Simulation summary

Formula & Symmetry & Case & Functional & Result \\
\hline
CdSiN2 & P-6m2 & - & PBE & mean atomic volume 13.1 Å^3/atom \\
MgHgCd3S5 & R3m & - & LDA & computed energy band gap 0.54 eV \\
ordered Cd0.5Zn0.5O & P-6m2 & fixed MgZnO2 cell & PBE+U & computed energy band gap 0.00 eV \\
Cs2AgInCl6 double perovskite & Fm-3m & +1.5% biaxial strain in the (001) plane & PBE & electron effective mass m* 0.29 m_e \\
cubic Laves phase Pt2La & - & - & r²SCAN & near-Fermi-level density of states (DOS, window half-width ≈ 0.2 eV) 0.362 states/eV per atom \\
Ni2AsO5 & I41/amd & - & PBE+U & mean atomic volume 11.9 Å^3/atom \\
Sn3PtSe8 & P-3m1 & -2% (0001) biaxial strain & rev-vdW-DF2 & mean atomic volume 24.3 Å^3/atom \\
YNi2Al3 & P6/mmm & - & LDA & mean atomic volume 15.0 Å^3/atom \\